Simulation summary

[r2SCAN+U+rVV10 and HSE06] NH4V(NH3)O(PO4) (space group P2_1): ν of the strongest IR band = 3181 cm^-1, integrated molar absorption coefficient of the strongest IR band = 1349 km/mol, total integrated IR intensity = 12398 km/mol, maximum polar-mode LO frequency ωLO = 3502 cm^-1
[r2SCAN] CdZnGe2As4 (space group I-4): ν of the strongest IR band = 265 cm^-1, integrated molar absorption coefficient of the strongest IR band = 537 km/mol, total integrated IR intensity = 1197 km/mol, maximum polar-mode LO frequency ωLO = 276 cm^-1
[r2SCAN] LiMoS2 (space group P-1): ν of the strongest IR band = 326 cm^-1, integrated molar absorption coefficient of the strongest IR band = 351 km/mol, total integrated IR intensity = 1110 km/mol, maximum polar-mode LO frequency ωLO = 445 cm^-1
[r2SCAN+rVV10 and r2SCAN] PBr7 (space group Pnma): ν of the strongest IR band = 477 cm^-1, integrated molar absorption coefficient of the strongest IR band = 155 km/mol, total integrated IR intensity = 1024 km/mol, maximum polar-mode LO frequency ωLO = 483 cm^-1
[r2SCAN] GaTiSbO6 (space group P4_2nm): ν of the strongest IR band = 257 cm^-1, integrated molar absorption coefficient of the strongest IR band = 2176 km/mol, total integrated IR intensity = 11294 km/mol, maximum polar-mode LO frequency ωLO = 794 cm^-1
[r2SCAN and HSE06] La3BeCrS7 (space group P63): ν of the strongest IR band = 164 cm^-1, integrated molar absorption coefficient of the strongest IR band = 1257 km/mol, total integrated IR intensity = 6340 km/mol, maximum polar-mode LO frequency ωLO = 543 cm^-1
[r2SCAN+rVV10 and r2SCAN] Ag2CdSnSe2S2 (space group Fmm2): ν of the strongest IR band = 317 cm^-1, integrated molar absorption coefficient of the strongest IR band = 353 km/mol, total integrated IR intensity = 1607 km/mol, maximum polar-mode LO frequency ωLO = 337 cm^-1
[r2SCAN] Na3GaF6 (space group P21/c): ν of the strongest IR band = 480 cm^-1, integrated molar absorption coefficient of the strongest IR band = 221 km/mol, total integrated IR intensity = 1742 km/mol, maximum polar-mode LO frequency ωLO = 565 cm^-1
[r2SCAN] CaAu2F8 (space group I422): ν of the strongest IR band = 570 cm^-1, integrated molar absorption coefficient of the strongest IR band = 698 km/mol, total integrated IR intensity = 2136 km/mol, maximum polar-mode LO frequency ωLO = 631 cm^-1
[r2SCAN] La2MoO6 (space group C2/c): ν of the strongest IR band = 700 cm^-1, integrated molar absorption coefficient of the strongest IR band = 1365 km/mol, total integrated IR intensity = 9070 km/mol, maximum polar-mode LO frequency ωLO = 869 cm^-1
[PBEsol+U] Ca3OsO6 (space group P2_1/c): ν of the strongest IR band = 567 cm^-1, integrated molar absorption coefficient of the strongest IR band = 1728 km/mol, total integrated IR intensity = 10180 km/mol, maximum polar-mode LO frequency ωLO = 683 cm^-1
[r2SCAN+rVV10 and r2SCAN] W3MoTe2Se6 (space group P-6m2): ν of the strongest IR band = 242 cm^-1, integrated molar absorption coefficient of the strongest IR band = 280 km/mol, total integrated IR intensity = 393 km/mol, maximum polar-mode LO frequency ωLO = 305 cm^-1